Crystal	Case	Functional	Remark	Initial-state In 1s core-level binding energy shift relative to the In average in the defect-free film [eV]	Initial-state In 1s core-level binding energy shift relative to the same atom in the defect-free structure [eV]
amorphous InGaZnO4	In atom (bonded to 5 O; 3.73 Å from the defect) at an O vacancy holding two H (charge 0; as two H on metals; the missing O was bonded to 1 In, 1 Ga and 1 Zn; nearest metals Ga at 1.9 Å, Zn at 2.3 Å, In at 2.5 Å, Ga at 2.8 Å and Ga at 3.1 Å)	DFT-r2SCAN	not checked against measurements; a learned potential made the glass; includes a lasting rearrangement of the glass; with the core hole its sign may differ	-0.15	0.04